- amorphous SiO$_2$ slab bearing 4.1 OH per square nanometer of surface, band of the Si-O stretch of OH bonded to Si (mixed with the motion of the slab's own bonds; the 2nd highest in wavenumber of 3 such; 3 modes per cell) at the reacting site after the step O-H* + O-Ru(C5H5)* → (O)2Ru* + CpH (earlier: RuCp2 binds at O-H and loses Cp as CpH), A$_{cell}$ = 1.5 nm²: rev-vdW-DF2 (remark: one small patch, and a learned potential made the glass; the product may have lower forms) bond length averaged over the stretching bonds 1.636 Å
- Mo(110) without adsorbates, one impact of a neutral 75 eV Ar atom, normally incident, offset 0.1 Å from the centre of the widest interatomic gap at the top, straight-line path 1.56 Å from an outermost Mo and 1.72 Å from a second outermost Mo, T$_s$ = 0 K: r2SCAN molecular dynamics (remark: one trajectory, not a mean) Ar projectile depth at deepest penetration (from the topmost host atom, positive downward) 1.13 Å, closest approach d$_{min}$ of the incident particle to any Mo atom 1.31 Å, highest recoil energy among the slab's molybdenum atoms 35.92 eV
- Ge(111) whose top-layer Ge atoms each carry one H, etch step (*Ge)SiBr3 + H(g) → *Ge• + SiHBr3(g) (H• breaking the last Si-Ge back bond, from the Si side), A = 1.25 nm² per surface cell: HSE06-D3(BJ)//r2SCAN+rVV10 (remark: this method missed its lab check on barriers; no saddle was found; semilocal DFT tends to lower or remove radicals' barriers) E$_a$,overall (largest rise from any state to a later one, incl. desorption) 0.60 eV
- aqueous cleavage of the Si-Sb bond of SiH2(OH)-SbH2 (a cluster model of antimony-doped silicon) by acid hydrolysis with H3O⁺, 3 additional explicit water molecules, 1 M etchant, associative mechanism: r2SCAN-D4/SMD//B3LYP-D4 (remark: this method missed its lab check; the change with temperature is unreliable; probably too high, as the hydronium must stay beside the bond) log10 k (Eyring, per bond, k in s⁻¹, 80 °C, 1 M etchant) -4.4, log10 k (Eyring, per bond, k in s⁻¹, 160 °C, 1 M etchant) -2.6
- N at the Σ5 (310)[001] symmetric tilt grain boundary in fcc Au, substituting on the most compressed Au site, one solute atom per 0.54 nm²: r²SCAN (remark: this method missed its lab check; the solute relaxes over 1 Å off that site) segregation energy with respect to the interstitial solute in bulk Au (negative if bound) -0.13 eV
- gas-phase dissociative electron attachment e⁻ + Mg(EtCp)(OH) → Mg(OH) + EtCp⁻: B2GP-PLYP-D3(BJ)//ωB97X-D3(BJ) (remark: not checked against measurements) E$_{th}$ (thermochemical, 0 K) 1.72 eV
- the aqueous equilibrium [CeF(H2O)7]³⁺ + F⁻ ⇌ [CeF2(H2O)6]²⁺ + H2O: PBE0-D3(BJ)/SMD//B3LYP-D4 with 12 explicit outer waters (remark: the same calculation in ωB97M-V/SMD missed its lab check; the method's mean absolute error on like measurements is 3.3 log units) common logarithm of the equilibrium binding constant at 25 °C 8.4
- rutile GeO$_2$ (P42/mnm) with Zr at 6.25% of the Ge positions and a dopant density of 2.2 × 10²¹ /cm³, periodic charge-neutral doping, pristine r2SCAN lattice constants, SOC not included: HSE06 on r2SCAN geometries (remark: not checked against measurements) mean energy of the third-lowest Zr d level in the conduction band (above the valence band edge) 6.93 eV, bottom of the third-lowest Zr d level in the conduction band (above the valence band edge) 6.89 eV, top of the third-lowest Zr d level in the conduction band (above the valence band edge) 6.99 eV, filling of the third-lowest Zr d level in the conduction band 0.0 %, share on Zr of the third-lowest Zr d level in the conduction band 70 %
- Si replacing one Sn atom in isolated 1L puckered SnSe: HSE06 (remark: an unsure charge correction; such values missed their lab check) E(0/2+) - E$_{VBM}$ 0.35 eV, E$_{CBM}$ - E(0/2+) 1.25 eV, CTL (+2/0) w.r.t. vacuum -4.42 eV
- an O vacancy near the interface of amorphous HfO2 on amorphous SiO2 (model 2), 2.6 Å into the amorphous HfO2 from interface 1, total charge 0, reaction: the O vacancy + H2 → 2 H on its cations: r2SCAN+rVV10 (remark: one path at one site in one model; not checked against measurements) forward activation energy 0.63 eV
- amorphous HfO$_2$ bearing 6.7 OH groups per square nanometer, surface O atom (bonded to H and Hf, and to Ti of the adsorbate; accepting an H bond from O; 1.7 Å below the adsorbate-free surface's top heavy atom) beside the adsorbed product of the step O-H* + Ti(OiPr)4 → O-Ti(OiPr)3* + iPrOH, adsorption density 0.84 nm⁻²: r2SCAN on r2SCAN+rVV10 geometries (remark: one small patch, and a learned potential made the glass; the product may have lower forms) ground-state Bader charge of O -1.36 e, atoms-in-molecules (AIM) charge on O with the core vacancy present and its charge counted -0.86 e
- adsorbed layer of N(CH$_3$)$_2$ on Al-terminated Ni$_2$Al$_3$(10$\bar{1}$1), lateral cell area: 1.21 nm²: rev-vdW-DF2 (remark: not checked against measurements; the surface itself rearranges; may be far too high, as forms that rebuild the surface were set aside) mean energy of formation per adspecies at a surface density of 6.6 nm⁻², relative to CH$_4$(g), NH$_3$(g) and H$_2$(g) 1.75 eV
- interstitial N$_2$ in amorphous InGaZnO_x (In:Ga:Zn = 5:1:3), mean over sites next to voids: DD-PBE0 + transition-state theory with r2SCAN prefactors (remark: a learned potential made the glass; not checked against measurements; a lower hop is often missed; one hop doesn't show how mobile it is) log10 of the per-second rate of N$_2$ relocation over the lowest barrier, 0 charge state, 100 °C -6.8, log10 of the per-second rate of N$_2$ relocation over the lowest barrier, 0 charge state, 250 °C -1.3, log10 of the per-second rate of N$_2$ relocation over the lowest barrier, 0 charge state, 400 °C 1.7
- cubic BN, magnesium dopant on a boron site, spin-polarized, total moment 2 μB at charge state +1 and 1 μB at charge state 0: r²SCAN (remark: one charge would lose its carrier to a band; depends on the cell's size; such energies were too low in their lab check) vertical emission energy for radiative capture of an electron by the defect in charge state +1 4.89 eV, vertical hole photoionization energy of the defect in charge state +1 0.11 eV
- single iron adatom at an A-type step, with its square microfacet, on Ag(111): PBEsol (remark: the same calculation in r2SCAN+rVV10 missed its lab check on metal adatoms) adatom adsorption energy at the lower step edge, referenced to the isolated atom (negative if bound) -3.426 eV
- 12.5 cat.% Y + 6.25 cat.% Ge co-doped tetragonal ZrO$_2$ (P42/nmc) with compensating O vacancies on 3.12% of O sites, zero external stress, random alloy modelled by one Zr$_{26}$Y$_4$Ge$_2$O$_{62}$ SQS: PBEsol (remark: the same calculation in r2SCAN+rVV10 missed its lab check; the polar phase is strongly distorted) relative energy with respect to the ferroelectric Pca2_1 phase -48.7 meV per formula unit